{"formula": "bcc W(100) with an ordered adlayer of one O atom per primitive surface cell", "case": "primitive surface mesh", "xc": "r2SCAN meta-GGA", "remark": "the bare face reconstructs in a wider cell; the layer's order was imposed", "d_W-O (mean, added atom–substrate bonds) [Å]": 1.93}